[r2SCAN meta-GGA] tetragonal YOF [P4/nmm], (100) surface, 9.5 Å film: specific surface energy = 1.2 J m⁻²
[LAK] ordered MoS0.5Se1.5 [P2/m, monoclinic] (remark: doubtful: it includes the strain energy of another functional's geometry): heat of formation = -0.7 eV/atom
[DFT (PBE)] HfN (hafnium mononitride) [P63mc, hexagonal], (11-20)-oriented surface, 3.5 Å film (remark: doubtful: it includes the strain energy of another functional's geometry): specific surface energy = 0.9 J m⁻²
[DFT-LDA] CoFe2 [Cmmm], (010) surface, 5.9 Å film: highest spin moment of any atom = 2.679 μ_B
[PBE0@PBE] ordered InSe0.5S0.5 [R3m, rhombohedral], freestanding sheet, 3 layers (remark: doubtful): VBM depth below vacuum = 6.7 eV
[HSE06@PBE] monoclinic hafnium dioxide, (0 0 1)-oriented surface, 10.5 Å film: CBM depth below vacuum = 2.3 eV [expt.: HfO2 (phase not stated): electron affinity = 2.5 eV]
[DFT (PBE)] C54 titanium disilicide [Fddd, orthorhombic], (0 0 1)-oriented surface, 4.3 Å film: density of electronic states g(E) within roughly 0.2 eV on either side of the Fermi level = 0.790 states/eV per atom
[r²SCAN+rVV10] Sn7ZnO8 [Pmm2] (remark: doubtful: it includes the strain energy of another functional's geometry): heat of formation = -1.4 eV/atom
[DFT (PBEsol)] Ga6AsSb5 [Cm, monoclinic]: calculated HOMO-LUMO energy gap ΔEHL = 0.000 eV
[r2SCAN meta-GGA] ordered Hf0.5Ti1.5N [Amm2, orthorhombic]: density of electronic states g(E) within roughly 0.2 eV on either side of the Fermi level = 0.447 states/eV per atom
[DFT (PBE)] WMoN [P2/m, monoclinic]: a-axis length = 5.026 angstrom, b-axis length = 2.893 angstrom, unit cell dimension c = 5.291 angstrom, D_calc = 13.38 g cm⁻³, average nearest-neighbour interatomic distance = 2.154 angstrom, cell angle beta (conventional cell) = 108.5 degrees
[DFT (PBE)] Bi2Sb2SeTe5, neutral Te-on-Bi antisite (next to 1 Se and 5 Te) in a sheet, 20-atom cell: work function φ = 4.6 eV
[DFT-LDA] PbGeO4 [Pmn21, orthorhombic], neutral Ge vacancy, 24-atom cell: total magnetization of the cell = 4.003 μ_B, highest spin moment of any atom = 0.711 μ_B
[DFT-LDA] vulcanite CuTe [Pmmn], sheet, 1 layer: density of electronic states g(E) within roughly 0.2 eV on either side of the Fermi level = 0.345 states/eV per atom
[SevenNet-0 (machine-learned potential)] Hf4Zr3Al [P-6m2, hexagonal]: bulk elastic modulus = 99 GPa
[r2SCAN meta-GGA] Sn3PbGe4Si4 [Cm, monoclinic]: V/N = 26 Å^3/atom